DFT results

crystal  space group  case  theory  phonon frequency below which 50% of the heat is carried for a grain size of 100 nm [cm^-1]  phonon frequency below which 90% of the heat is carried for a grain size of 100 nm [cm^-1]
AgAl5S8  F-43m  at 300 K  r2SCAN  105  243
rhombohedral Ca2NBr  R-3m  for T = 300 K  r2SCAN  102  243